| Formula | Space group | Functional | Calculated band gap [eV] |
|---|---|---|---|
| ZnVCl4 | P2/m | DFT-HSE06 | 3.9 |